At the r2SCAN ΔSCF level, the aluminum-fluorine pair (Al(Ga)–F(i)) in monoclinic InGaZnO4 in P2/m (Ga and Zn ordered in rows, charge -1, atom: F with 1 Al at 1.82 Å, 2 Zn at 2.00 Å and 2 O at 2.27 Å, part of the defect) (remark: such values missed their lab check, which had only other elements) shows a F 1s core-level shift with respect to F_O in the +1 charge state of -1.82 eV, an initial-state term of ΔEB(F 1s) (reference: F on the O site, defect charge +1) of -2.43 eV and a F 1s XPS shift due to final-state effects (referenced to fluorine substituting for oxygen in the +1 charge state) of 0.61 eV.
According to harmonic transition-state theory on r2SCAN+rVV10//rev-vdW-DF2, the reaction SiH2F2* → SiHF2* + H* on Mo(321) (remark: the same calculation in rev-vdW-DF2 missed its lab check on barriers; it probably has a faster way to split) has a 200 °C forward rate constant, log10(k/s⁻¹) of 13.0, a 300 °C forward rate constant, log10(k/s⁻¹) of 13.0, a 400 °C forward rate constant, log10(k/s⁻¹) of 13.0, a log10 of the reverse rate constant in s⁻¹ at 300 °C, per site at unit coverages of 4.9 and a log10 of the reactive sticking probability at 300 °C of 0.0.
According to r2SCAN (VASP), Tl on Ge's site at the intrinsic stacking fault on (111) in Ge in Fd-3m (charge -1, relative to its site in the bulk) (remark: not checked against measurements) has an E_seg (hexagonal stacking, 0.4 Å from the fault midplane) of -0.036 eV, an E_seg (hexagonal stacking, 2.9 Å from the fault midplane) of -0.032 eV, a site energy at 3.7 Å from the fault center (cubic stacking) of 0.007 eV and a site energy at 10.3 Å from the fault center (cubic stacking) of -0.001 eV.
At the HSE06 ΔSCF on r2SCAN+rVV10 geometries level, a Nb atom (bonded to 5 Cl, and to O of the surface) of intact adsorbed NbCl5 on α-cristobalite SiO2(101) with 4.9 single silanols per nm² (coverage 0.61 per nm²) (remark: its lab check passed, but had no case like this; its calibration, in a metal, may not carry over; less sure for a transition metal in a compound) shows a Nb 3d5/2 core ionization energy (relative to the vacuum level of the surface with no adsorbate, calibrated using one experimental peak) of 213.99 eV.
According to rev-vdW-DF2, an ordered monolayer of the alkyne C6H10 (R-C≡CH → RCC* + ½ H2, R = butyl) on bare (0001)-oriented ruthenium surface (remark: this kind of calculation missed its lab check) has a molecular areal density of lowest energy per molecule (candidates 3.97, 4.54 and 5.29) of 3.97 molecules/nm².
At the RPBE level, Cu self-diffusion along the Σ13 (431)[-111] symmetric tilt grain boundary in fcc Cu (remark: the same calculation in r2SCAN missed its lab check) shows a copper vacancy formation energy of 0.13 eV and a self-interstitial formation energy E_f^SIA of Cu of 0.13 eV.
According to a collision-limit estimate on ωB97M-V//PBE0-D3(BJ), the gas-phase reaction BCl2Br → BClBr + Cl (remark: not checked against measurements) has a log10 of an upper bound on the high-pressure rate constant in s⁻¹ at 200 °C of -38.0, a log10 of an upper bound on the high-pressure rate constant in s⁻¹ at 300 °C of -28.4 and a log10 of an upper bound on the high-pressure rate constant in s⁻¹ at 400 °C of -21.6.
At the LAK on r2SCAN geometries level, an In atom (bonded to 5 O at 2.13 to 2.22 Å) in amorphous InZnO_x (In/Zn = 1/1) (sample 4, generated by quenching, no defect introduced) (remark: such values missed their lab check, which had only other elements; a learned potential made the glass) shows a ¹¹⁵In quadrupolar coupling constant C_Q of 241 MHz.
At the rev-vdW-DF2 level, O adatom layer on the (211) face of iridium (surface cell area 1.09 nm²) (remark: the surface itself rearranges) shows a WF at 18.3 per nm² of 7.20 eV and an average QTAIM (Bader) charge per adsorbate at 18.3 nm⁻² of -0.70 e.
At the DFT (r2SCAN) level, the fcc Rh(111) / FeB-type TiSi(010) junction (listed from the bottom up, matched at 15:3 surface cells, strained by up to 1.9%, each crystal's close-packed rows turned from the last one's by 8°) (remark: an idealized interface; a lower structure may exist) shows a net Bader charge of the lower Rh normalized to interface area of -6.2 e/nm² and a Bader net charge per unit area, upper TiSi of 6.2 e/nm².
According to a collision-limit estimate on ωB97M-V//PBE0-D3(BJ), the gas-phase reaction ScCp2(NiPr2) → ScCp2 + NiPr2 (remark: not checked against measurements) has a log10 of an upper bound on the high-pressure rate constant in s⁻¹ at 200 °C of -11.2, a log10 of an upper bound on the high-pressure rate constant in s⁻¹ at 300 °C of -5.6 and a log10 of an upper bound on the high-pressure rate constant in s⁻¹ at 400 °C of -1.6.
At the DFT (r2SCAN) level, interstitial N in Al in Fm-3m (under 1 bar of N2, if no compound forms) (remark: this method missed its lab check on heats of solution; beyond the dilute limit, so only a formal value) shows a base-10 logarithm of the solid solubility of nitrogen at 100 °C in atoms per matrix atom of 6.7, a base-10 logarithm of the solid solubility of nitrogen at 400 °C in atoms per matrix atom of 1.8 and a base-10 logarithm of the solid solubility of nitrogen at 800 °C in atoms per matrix atom of -0.4.
At the transition-state theory on rev-vdW-DF2//r2SCAN+rVV10 level, the reaction Ru(dmbd)(CO)3 → Ru(CO)3* + dmbd* (Ru(dmbd)(CO)3 = tricarbonyl(2,3-dimethylbutadiene)ruthenium) at a full inhibitor layer of pyridine (bound by pyridine → C5H4N* + ½ H2; 4.5 per nm²) on bare TiN(100) slab (in-plane cell area 1.78 nm², pressure of the gas 10 Pa) (remark: not checked against measurements; from a constrained structure, not a true saddle; with estimated vibrations) shows a log10 of the reactive sticking coefficient at 250 °C of -64.1.
At the r2SCAN+rVV10//rev-vdW-DF2 level, an adlayer of N(CH3)2 on N-terminated ε-TaN(10-11) (1.12 nm² cell) (remark: not checked against measurements) shows a coverage-dependent average formation energy per adsorbate, θ = 0.9 nm⁻², relative to CH4, NH3 and H2 in the gas phase of 0.14 eV, a coverage-dependent average formation energy per adsorbate, θ = 1.8 nm⁻², relative to CH4, NH3 and H2 in the gas phase of 0.13 eV, a coverage-dependent average formation energy per adsorbate, θ = 2.7 nm⁻², relative to CH4, NH3 and H2 in the gas phase of 0.15 eV, a coverage-dependent average formation energy per adsorbate, θ = 3.6 nm⁻², relative to CH4, NH3 and H2 in the gas phase of 0.15 eV, a coverage-dependent average formation energy per adsorbate, θ = 4.5 nm⁻², relative to CH4, NH3 and H2 in the gas phase of 0.36 eV and a coverage-dependent average formation energy per adsorbate, θ = 5.4 nm⁻², relative to CH4, NH3 and H2 in the gas phase of 0.70 eV.
According to r2SCAN+rVV10, OH on clean monoclinic HfO2(-111) (adsorbed as the whole molecule, 0.76 per square nanometre) has a min. d(O–Hf), adsorbate O to surface Hf of 2.15 Å and a largest change in d(O–H) from the free to the adsorbed molecule of -0.009 Å.
According to ωB97M-V//r2SCAN+rVV10, HfBr4 adsorbed on Cl-terminated Si(100)-(2×1) with one Cl per dimer atom (coverage 0.85 per nm², reacted: split into HfClBr3 (with Cl from the surface, unbound) and Br (on Si), 1 Br-Hf bond opened) (remark: not checked against measurements; other products may be lower) has a reactive adsorption energy relative to the gas-phase molecule (negative = exothermic) of -0.50 eV.